formula, space group, case, observed, method, result
BiRhO3, Cmcm, "gap: HSE06, wavelength: 589, thickness: 500", -, "an independent-particle absorption spectrum (r2SCAN, shifted to HSE06's gap)", computed absorption onset relative to the band gap 0.32 eV; refractive index at 589 nm 3.23; Δn(589 nm) 0.304
ordered Sn₀.₅Ge₀.₅O₂, Pbcn, "gap: HSE06, wavelength: 589, thickness: 500", -, "an independent-particle absorption spectrum (r2SCAN, shifted to HSE06's gap)", computed absorption onset relative to the band gap 0.16 eV; refractive index at 589 nm 1.97; Δn(589 nm) 0.041
perovskite ScVO₃, -, "gap: HSE06, wavelength: 589, thickness: 500", -, "an independent-particle absorption spectrum (r2SCAN, shifted to HSE06's gap)", computed absorption onset relative to the band gap 0.04 eV; refractive index at 589 nm 2.79; Δn(589 nm) 1.000
NaSr₃SiS₃, Pban, "gap: HSE06, wavelength: 589, thickness: 500", -, "an independent-particle absorption spectrum (r2SCAN, shifted to HSE06's gap)", computed absorption onset relative to the band gap 0.25 eV; refractive index at 589 nm 2.63; Δn(589 nm) 0.217
CuAlF₆, R3̄, "gap: HSE06, wavelength: 589, thickness: 500", -, "an independent-particle absorption spectrum (r2SCAN+rVV10, shifted to HSE06's gap)", computed absorption onset relative to the band gap 0.06 eV; refractive index at 589 nm 1.72; Δn(589 nm) 0.027
pyrope (Mg₃Al₂Si₃O₁₂), -, "gap: HSE06, wavelength: 589, thickness: 500", "refractive index 1.705 (pyrope, single crystal, at 589 nm)", "an independent-particle absorption spectrum (r2SCAN, shifted to HSE06's gap)", computed absorption onset relative to the band gap 0.65 eV; refractive index at 589 nm 1.69; Δn(589 nm) 0.000
Zn₁₆ReP₇N₂₄, Pm, "gap: own, wavelength: 589, thickness: 500", -, r2SCAN, computed absorption onset relative to the band gap 1.34 eV; computed Kane energy parameter of the lowest vertical band-to-band transition 0.00 eV; refractive index at 589 nm 2.33; Δn(589 nm) 0.033